{"compound": "α-cristobalite SiO2(101) slab with 4.9 single Si–OH groups per square nanometer of surface", "system": "reaction Y-O-H* + GaMe3 → Y-O-GaMe2* + CH4 (next cycle's ligand exchange; following O-H* + YCp3 → O-Y(C5H5)2* + CpH and then O-Y(C5H5)2* + H2O → O-Y(C5H5)(OH)* + CpH and then O-Y(C5H5)(OH)* + H2O → O-Y(OH)2* + CpH; the grafted Y is bonded to three O and one OH of the surface), lateral cell size 1.63 nm²", "method": "r2SCAN+rVV10", "remark": "a surface group had already gained or lost an atom, unlike in the equation; the starting fragment isn't quite the equation's", "position of the slab's highest filled level on the vacuum scale following the reaction and release of any volatile product [eV]": -5.76, "slab LUMO energy relative to vacuum after the reaction step (any gaseous product removed) [eV]": -1.44, "outward dipole moment change Δμ per cell after the reaction step, relative to the surface before it, excluding any gas-phase product [e Å]": -0.05}